DFT results

SiO2 on unstrained Si0.75Ge0.25(001), Ge atom (bonded to 3 Si at 2.38 to 2.48 Å; 0.0 Å from the defect's centre; 0.4 Å into the Si0.75Ge0.25 from the interface) at a Ge dangling bond (backed by three Si) (charge -1; 0.4 Å into the Si0.75Ge0.25 from the interface) in a stack / HSE06 ΔSCF (remark: atoms' shifts narrowly missed their lab check; one small model of the interface; the alloy is an ordered stand-in) / ΔBE(Ge 2p) vs. the interior average of defect-free Si0.75Ge0.25 -1.32 eV
non-crystalline In–Ga–Zn oxide with [In]:[Ga]:[Zn] = 3:1:1, O atom (bonded to 3 In and 1 Zn; 3.84 Å from the defect) at an O vacancy holding one H (charge +1; as H on metal; the missing O was bonded to 2 In and 2 Zn; nearest metals Zn at 1.9 Å, Zn at 1.9 Å, In at 2.1 Å, In at 2.5 Å and Zn at 3.7 Å) / r2SCAN meta-GGA (remark: such values missed their lab check; a learned potential made the glass) / oxygen-17 quadrupolar coupling C_Q -1.46 MHz / quadrupolar asymmetry 0.46
Si(100)-(2×1), with one NH2 and one H on each dimer, and every NH2 on the same side of the row, band of the rock of CH3 bonded to N (mixed with the rock of CH3 bonded to C; the lower in wavenumber of 2 such; 6 modes per cell) at the reacting site after the step N-H* + Hf(NEtMe)4 → N-Hf(NEtMe)3* + HNEtMe, 1.2 nm² cell / rev-vdW-DF2 (remark: the product may have lower forms) / intensity-weighted harmonic frequency ΣI_iω_i/ΣI_i 1080 cm⁻¹
amorphous Al2O3 surface at a coverage of 7.2 OH per nm², surface O atom (bonded to H and Al, and to Ta of the adsorbate; level with the adsorbate-free surface's top heavy atom) beside intact adsorbed Ta(NtBu)(NEt2)3, adsorption density 0.45 nm⁻² / HSE06 ΔSCF on r2SCAN+rVV10 geometries (remark: its lab check passed, but had no case like this; one small patch, and a learned potential made the glass; the surface is metastable, as it has a lower form; at best metastable, as a reacted form is lower) / E_B(O 1s) (adsorbate-free surface E_vac = 0, calibrated to one experimental line) 536.64 eV / O 1s CLS relative to the substrate component 0.65 eV
clean (010) face of orthorhombic NiSi (Pnma, shortest axis b), B atom (bonded to 3 H, and to Si and 2 Ni of the surface) of intact adsorbed BH3, adsorption density 0.89 nm⁻² / r2SCAN+rVV10 (remark: the thin slab distorts; the surface is metastable, as it has a lower form) / shortest B–H bond length 1.19 Å / longest B–H bond length 1.31 Å / B–Si bond length to the surface 2.05 Å / shortest B–Ni bond length to the surface 2.12 Å / largest B(adsorbate)–Ni(surface) bond distance 2.20 Å / height relative to the topmost heavy atom of the surface before adsorption 1.6 Å
reaction Rh(EtCp)(cod)* + O* → Rh(cyclo[CH2CH2CHCHCH2CHCHCH])(EtCp)* + OH* on Rh(100), cod: 1,5-cyclooctadiene / r2SCAN+rVV10//rev-vdW-DF2 (remark: the same calculation in rev-vdW-DF2 missed its lab check; an adsorbed state has a lower form, perhaps behind a barrier; a lower path, on which other bonds change too, may exist) / E_TS − E_IS, with the reactants adsorbed separately as the initial state 1.58 eV
tetragonal SrTiO3 in I4/mcm, Ir on Ti's site, charge 0, spin 1/2, about C1 symmetry, nucleus: Ti with 6 O at 1.88 to 2.03 Å, 3.91 Å from the atom with the most spin, mean of 2 alike / HSE06 hybrid DFT (remark: some of the distortion may be the host's own) / Voronoi atomic spin population ρ 0.001 electrons / atomic d spin population ρ_d (PAW sphere) 0.001 electrons
4H-SiC, antisite carbon on the silicon sublattice paired with phosphorus on the silicon site, 4H polytype, charge 0, spin 1/2, on the quasi-cubic site of Si and the quasi-cubic site of Si, about C1 symmetry, nucleus: Si with 4 C at 1.88 to 1.89 Å, 2.67 Å from the atom with the most spin / DD-PBE0 on HSE06 geometries (remark: this charge is never the stable one; the isotropic part lacks core polarization) / isotropic part of the ²⁹Si hyperfine tensor -64.6 MHz / b(²⁹Si) (A∥ = a + 2b) -3.19 MHz
a free-standing (001) film of 6 cation layers cut from polar orthorhombic (Pca21) Hf0.5Zr0.5O2, polar axis c, Hf and Zr in alternate planes, with 1 × (O replaced by 2 F) on each face per 26 Å² cell, faces named by its polarization as cut / HSE06 on r2SCAN+rVV10 geometries (remark: not checked against measurements; the film left that phase as it relaxed, and what it became depends on the search) / excess energy normalised to surface area, averaged over both sides, taking the crystal and free HF and H2O at 0 K as zero -0.262 J m⁻² / excess energy over the bulk monoclinic (P21/c) polymorph and free HF and H2O molecules at 0 K -4.9 meV per cation / vacuum level offset ΔE_vac (positive polar face minus negative polar face) 0.00 eV
the Pd vacancy on Si-terminated MnP-type PdSi(011), ideal cut, lowest-energy termination / RPBE + transition-state theory with r2SCAN vibrations (remark: the same calculation in r2SCAN missed its lab check on pure metals' adatoms; its lowest form is Si vacancy plus Si on Pd's site; a lower path may exist; this ideal face wouldn't be stable in equilibrium) / log10 of the surface-defect hopping diffusivity in cm²/s at 300 °C, parallel to [100] -9.6 / decimal logarithm of the thickness-weighted surface mass diffusivity δD in cm³/s at 100 °C, [100] direction, in the stoichiometric crystal -25.2 / decimal logarithm of the thickness-weighted surface mass diffusivity δD in cm³/s at 300 °C, [100] direction, in the stoichiometric crystal -19.5 / decimal logarithm of the thickness-weighted surface mass diffusivity δD in cm³/s at 400 °C, [100] direction, in the stoichiometric crystal -17.9
Al1 N1, oxygen on the nitrogen site paired with titanium on the aluminum site, charge state -1, C1 symmetry / r2SCAN meta-GGA / average distance between the defect O atom and 2 neighboring Al atoms 1.824 Å / total spin magnetic moment 3 Bohr magnetons
N1 V2 in P-31m, gold diffusion via vacancies, at a V lattice site with a paired V vacancy, rich limits bounded by the pure elements or by spontaneously forming vacancies, no competing compounds included / optB86b-vdW on r2SCAN geometries (remark: the same calculation in r2SCAN missed its lab check; diffusion in real samples may be far faster) / Q with thermal equilibrium vacancies (V-rich limit) 4.99 eV / Q with thermal equilibrium vacancies (N-rich limit) 3.34 eV
OH⁻ attack on an AlCl2(H2O)-SbH2 cluster representing AlSb with Al–Sb bond rupture in aqueous medium, hydrolysis in 1 M etchant with 3 extra explicit solvent waters / LC-ωPBE-D3(BJ)/SMD//B3LYP-D4 (remark: this method missed its lab check; the change with temperature is unreliable; the metal has fewer neighbors than in many solids, so may react far more easily than its film; the metal may hold too few waters; ωB97M-V's barriers on metals are below measured ones) / base-10 logarithm of the per-bond Eyring rate in s⁻¹ at 80 °C and an etchant concentration of 1 mol L⁻¹ 8.3
Ga-Zn-O in the amorphous phase (Ga:Zn at. ratio 2:1), O atom (bonded to 2 Ga and 1 Zn; 3.73 Å from the defect) at an O vacancy holding one H (charge -1; as H on metal; the missing O was bonded to 2 Ga and 2 Zn; nearest metals Ga at 1.6 Å, Ga at 2.1 Å, Zn at 2.4 Å, Zn at 3.3 Å and Zn at 3.4 Å) / HSE06 on r2SCAN geometries (remark: such values missed their lab check; a learned potential made the glass; metals trap two of the electrons; includes a lasting rearrangement of the glass) / oxygen-17 quadrupolar coupling C_Q 4.80 MHz
Co1 Si2 in Fm-3m, random substitution of cobalt by iridium, 36% of Co sites, equivalent to 12.1 per 100 total lattice sites, no thermal vibrations, isotropic average / LDA + Kubo-Greenwood on PBEsol geometries (remark: a cell changed shape, which a film might not allow) / residual resistivity ρ_0 44.4 micro-ohm cm / residual electrical resistivity normalized by defect concentration 3.7 μΩ cm per % of sites
interstitial Al inside the layer in free-standing monolayer 2H-WS2 / dielectric-dependent range-separated hybrid r2SCAN (remark: the same atoms are lower as another defect; such values missed their lab check) / acceptor level (−1/0) above E_v 1.90 eV / acceptor level (−1/0) below E_c 1.03 eV / charge-state transition energy E(0/-1) on the absolute vacuum scale -4.53 eV
substitutional N on the O site in amorphous Ga-Zn-O (Ga:Zn = 1:2), site-averaged / HSE06 (relaxed in HSE06) (remark: a learned potential made the glass; not checked against measurements, and a related check on crystals missed) / effective electron–electron correlation energy U 0.26 eV
gas-phase abstraction from Al(C2H5)3 by CF3 to form Al(CH3CH)(C2H5)2 and CHF3 / transition-state theory with Eckart tunneling on PW6B95-D3(BJ)//ωB97X-D3(BJ) / log10 k at 100 °C (high-pressure limit, k in cm³ molecule⁻¹ s⁻¹) -15.8 / log10 k at 200 °C (high-pressure limit, k in cm³ molecule⁻¹ s⁻¹) -15.5 / log10 k at 300 °C (high-pressure limit, k in cm³ molecule⁻¹ s⁻¹) -15.2 / log10 k at 400 °C (high-pressure limit, k in cm³ molecule⁻¹ s⁻¹) -15.0
clean Pt(111) surface, C atom (in CH3; bonded to 3 H, and to Pt of the surface) of the adsorbed product of the step SiMe3* → SiMe2* + Me* (earlier: SiMe3(NMe2) dissociates at its bond to NMe2), adsorption density 0.94 nm⁻² / r2SCAN on r2SCAN+rVV10 geometries (remark: the program warned about the relaxation's electronic state; the product may have lower forms) / ground-state q_Bader(C) -0.12 e / Bader charge on core-ionised C, counting the hole's positive charge -1.04 e / number of electrons gained by the adsorbate on core-hole formation from Bader analysis, which overestimates the charge transfer 0.79
zinc-blende GaP in F-43m, Te on P's site next to a vacancy of Ga, charge +1, spin 3/2, about C3v symmetry, nucleus: P with 3 Ga at 2.35 to 2.37 Å, with the most spin, mean of 3 alike / HSE06 hybrid DFT (remark: the ground state is unsure; the isotropic part lacks core polarization) / ³¹P principal hyperfine coupling constant (smallest in magnitude) 36.3 MHz / middle principal phosphorus-31 HFC value by magnitude 36.4 MHz / ³¹P principal hyperfine coupling constant (largest in magnitude) 253 MHz
a Ga dangling bond (backed by three N) near the interface of SiO2 on the polar faces of Al0.25Ga0.75N, 0.6 Å into the Al0.25Ga0.75N from interface 1, the metal face, (0001), of Al0.25Ga0.75N against SiO2, total charge 0, reaction: among the atoms of Ga-H + H′2, a step that breaks Ga-H and H-H and forms Ga-O and H-H / RPBE (remark: one path at one site in one model; the H2 is bound to the site; not checked against measurements) / initial-state energy relative to the isolated neutral passivated site and gas-phase H2 0.09 eV
the first transition state in the aqueous oxidation of the Si-Si bond of Si(OH)-Si at a corner of a ten-atom cage cut from silicon and capped with H, as on a (111) face (a cluster model of silicon) by H2O2 with NH3, 3 further explicit waters, etchant at 1 mol/L, its parts already together, multistep oxidation; at this point: Si-O forms / B3LYP-D4/C-PCM / Si–Si distance to the leaving group 2.395 Å / magnitude of the unstable-mode frequency 95 cm⁻¹ / bond-forming Si–O distance 2.429 Å / angle between the forming bond and the leaving-group bond 175 °
first transition state in the aqueous cleavage of the Si-C bond of Si(OH)F2-CH2SiH3 (a cluster model of SiC or SiCO) by F⁻ with NH4⁺, 3 further explicit waters, etchant at 1 mol/L, its parts already together, associative path; at this point: Si-F forms / B3LYP-D4/C-PCM / d(Si–C) for the bond to the leaving group 1.841 Å / magnitude of the unstable-mode frequency 131 cm⁻¹ / bond-forming Si–F distance 2.363 Å / angle between the forming bond and the leaving-group bond 84 °
non-crystalline In–Ga–Zn oxide with [In]:[Ga]:[Zn] = 2:1:3, O atom (bonded to 2 In and 2 Zn; to 3 In and 1 Zn without the defect; 3.90 Å from the defect) at interstitial H (charge +1; as a hydroxyl; nearest metals Zn at 2.2 Å, Zn at 2.4 Å, Zn at 2.4 Å, Zn at 2.5 Å and Zn at 3.2 Å) / LAK on r2SCAN geometries (remark: such values missed their lab check; a learned potential made the glass; includes a lasting rearrangement of the glass) / oxygen-17 quadrupolar coupling C_Q 1.27 MHz